DFT results

| crystal | symmetry | system | method | remark | max. atomic spin moment ms [μ_B] |
|---|---|---|---|---|---|
| RhRb2F6 | P-3m1 | - | HLE16 | - | 0.751 |
| FeTeO3F | P21/c | (001) surface, 18.5 Å film | HSE12s | not the ground state | 4.279 |
| wolframite-type WMgO4 | - | Re replacing W, site fraction 1/4 | PBEsol | doubtful: two programs disagree under PBEsol | 0.411 |
| Ba8AgAs5 | I-4 | Ge substituting for As (site 1 of 2), 5% Ge | PBEsol | doubtful: differences from other cells or methods may come from unequal k-meshes, smearings or other settings | 0.447 |
| WV6O12 | R-3 | - | HISS | - | 1.661 |
| Cr2Zr2HfN5(100) | C2/m | film 10.4 angstroms in thickness | r²SCAN | doubtful: the result may have an error that comes from the set-up or the analysis | 3.105 |
| MnPbZn2O6 | R3 | - | HSE06 | - | 2.972 |
| AcTlI | - | neutral Tl-on-I antisite in a sheet, 24-atom cell | BEEF-vdW | doubtful: differences from other cells or methods may come from unequal k-meshes, smearings or other settings | 0.304 |
| AlAg2Mn2S6 | - | (010) surface slab, thickness: approx. 10 Å, indexing: ordered cell, substitution: O for outermost S | HSE06 | - | 3.235 |
| NiMg2O3(11-20) | P-3m1 | film 8.9 angstroms in thickness | r²SCAN+rVV10 | - | 1.665 |
| AlCoVTi(110) | F-43m | film 4.2 angstroms in thickness | PBEsol | - | 1.974 |
| ZrCaF6 | Cmme | neutral Ca-on-Zr antisite, 32-atom simulation cell | PBEsol | doubtful: the cell's symmetry or starting geometry may have kept it from a lower structure | 0.251 |
| Ga2CoIr2FeHf2 | P-4m2 | - | N12 | - | 0.949 |
| CsNiBr3 | P63/mmc | (11-20) surface, 11.1 Å film | r²SCAN+rVV10 | - | 1.558 |
| FeAgCs2Cl6(110) | Fm-3m | film 14.3 angstroms in thickness | PBEsol | not the ground state | 3.773 |
| RbCrC2O6 | R-3 | - | r²SCAN+rVV10 | - | 2.582 |